First-principles data

Within DFT (PBEsol), tungsten vanadium carbide (WVC2) (Pmm2) (+1% (001) biaxial strain) is found to have a mean atomic volume of 9.8 Å³ per atom.
ordered WS1.5Se0.5 (P3m1) was studied in LAK (remark: doubtful: it includes the strain energy of another functional's geometry), where its E_form equals -0.74 eV/atom.